First-principles data

With r²SCAN+rVV10, we obtain for a top La atom (originally bonded to 9 F) carrying 2 CO on LaF3(0001) (1.33 nm² cell) (remark: a state may be metastable) a Bader charge q of the lanthanum atom of 2.34 e, a sum of the Bader charges of the ligands of -0.06 e, an outward atomic displacement of La of 0.31 angstrom, a d_min(La–surface) of 2.36 angstrom and a CN of La to the surface (remaining bonds, excluding ligands) of 7.
Calculations on aqueous [In(C2H3N3)(H2O)5]³⁺ (octahedral, singlet, ligand bound by 1 ring N, protonated at ring N; ligand, in any protonation state: 1,2,3-triazole) with B3LYP-D4/C-PCM with no outer waters yield a length of the O–H bond to the most positive H atom of 0.974 angstrom, a zero-point energy correction of 486.7 kJ/mol and a coordination number of In of 6.
With B2GP-PLYP-D3(BJ)//ωB97X-D3(BJ), we obtain for the gas-phase dissociative ionization e⁻ + CoCp(CO) → Co(CO)⁺ + Cp + 2 e⁻ (remark: not checked against measurements) a thermochemical onset at 0 K of 10.73 eV.
Calculations on an In atom (bonded to 5 O and 1 H; to 6 O without the defect; 2.16 Å from the defect) at an O vacancy holding one H (charge +1; as H on metal; the missing O was bonded to 1 In, 1 Ga and 1 Zn; nearest metals Zn at 1.9 Å, Ga at 2.0 Å, In at 2.2 Å, Ga at 2.6 Å and Ga at 2.9 Å) in amorphous InGaZnO4 with r2SCAN meta-GGA (remark: not checked against measurements; a learned potential made the glass; without the cell's charged background, about 0.2 eV higher per unit of positive charge; with the core hole its sign may differ) yield an In 1s XPS binding energy shift (initial-state approximation) referenced to the mean of all In sites in the defect-free film of 0.06 eV and an initial-state In 1s core-level binding energy shift relative to the same atom in the defect-free structure of 0.32 eV.
Calculations on a single Mo adatom on Cu(100) with Pt in a quarter of its top layer with transition-state theory on PBEsol with r²SCAN+rVV10's prefactor (remark: not checked against measurements; functionals disagree on its spin; the added element's arrangement is assumed) yield an adatom hop rate per path along the easy diffusion direction at 25 °C of 3.3 s⁻¹, an adatom hop rate per path along the easy diffusion direction at 100 °C of 830 s⁻¹, an adatom hop rate per path along the easy diffusion direction at 250 °C of 460000 s⁻¹ and an adatom hop rate per path along the easy diffusion direction at 400 °C of 1.5e+07 s⁻¹.
Calculations on an iron substitutional on magnesium in rock salt magnesium oxide with HSE06 hybrid DFT (remark: a charge may not be stable; this method missed its lab check) yield a most positive thermodynamically stable charge state of 2 e.
With r2SCAN meta-GGA, we obtain for an O atom (bonded to 2 In and 1 Ga; 3.79 Å from the defect) at interstitial H (charge -1; as a hydroxyl; nearest metals Ga at 2.4 Å, In at 2.7 Å, In at 2.8 Å, In at 2.8 Å and In at 3.2 Å) in a-In-Ga-O (cation ratio In:Ga = 2:1) (remark: not checked against measurements; a learned potential made the glass; it may ionize in a larger cell; metals trap two of the electrons, and in HSE06 such forms are almost never as stable as charge +1; without the cell's charged background, about 0.2 eV higher per unit of positive charge; with the core hole its sign may differ) an O 1s XPS binding energy shift (initial-state approximation) referenced to the mean of all O sites in the defect-free film of -0.09 eV and an initial-state O 1s core-level binding energy shift relative to the same atom in the defect-free structure of 0.09 eV.
Calculations on CaNi₂P₂ in I4/mmm with r2SCAN meta-GGA (remark: not checked against measurements) yield a ballistic-limit conductance per cross-sectional area, current crossing the (001) plane of 0.665 ×10¹⁵ S/m², a ballistic-limit conductance per cross-sectional area, current crossing the (100) plane of 0.572 ×10¹⁵ S/m², a ballistic-limit conductance per cross-sectional area, current crossing the (110) plane of 0.570 ×10¹⁵ S/m², a ballistic-limit conductance per cross-sectional area, current crossing the (101) plane of 0.593 ×10¹⁵ S/m², a ballistic-limit conductance per cross-sectional area, current crossing the (111) plane of 0.574 ×10¹⁵ S/m² and a mean ballistic G/A, averaged over all planes of 0.611 ×10¹⁵ S/m².
Calculations on the initial uptake of HfCl4 after the inhibitor acetic acid (100 Pa; a layer with a one-molecule gap in each cell wherever it stays) on non-crystalline MoO₃ bearing 4.1 surface OH per nm² as a stand-in for the native oxide of Mo metal in comparison with non-crystalline SiO₂ bearing 4.1 surface OH per nm² (partial pressure of the precursor: 10 Pa) with transition-state theory on r²SCAN+rVV10 (no better than guessing on published processes) (remark: this method missed its lab check on sticking probabilities; first steps on ideal surfaces, not a film's selectivity; one patch of a glass that a learned potential made; the slab has a lower form; this approach missed its lab check on selectivity; uptake on SiO2 may be too low; uptake on oxidised Mo is rough) yield a log10(rate on oxidised Mo / rate on SiO₂) at 150 °C of 0.0 and a log10(rate on oxidised Mo / rate on SiO₂) at 250 °C of 0.2.
With r²SCAN+rVV10, we obtain for the reaction C3H9Si* + H2 → C3H10Si + H* at a full inhibitor layer of (diethylamino)trimethylsilane (bound by SiMe3(NEt2) + H* → SiC3H9* + C4H11N; 2.7 per nm²) on non-crystalline Al₂O₃ with 7.2 surface OH groups per square nanometer (A = 1.11 nm² per cell) (remark: one patch of a glass that a learned potential made; the slab has a lower form) a transition-state Bader charge of the reacting O atom of -1.56 e and a transition-state Bader charge of the reacting Si atom of 2.99 e.
With HSE06-D3(BJ)//r²SCAN+rVV10, we obtain for the reaction Co* + 2 Cl* + H2(g) → Co vacancy + CoHCl(g) + HCl(g) at a top Co atom (originally bonded to 5 Cl) on CoCl₂(10-14) facet (surface area of 1.49 nm² per cell) (remark: r2SCAN+rVV10 missed its lab check on which materials etch; a structure isn't fully relaxed) a total reaction energy per atom removed of 4.60 eV.
With ωB97M-V/SMD//B3LYP-D4, we obtain for the second transition state in the aqueous cleavage of the Si-C bond of Si(OH)3-C2H5 (a cluster model of a low-k film, as made or after a plasma) by F⁻ (3 further explicit waters, etchant at 1 mol/L, associative path; at this point: Si-C breaks and H transfer) a bond order (Wiberg) of the Si–C linkage to the departing fragment of 0.24, an IAO-derived charge of the silicon center of 1.91 e and an IAO-derived partial atomic charge on the C being displaced of -0.76 e.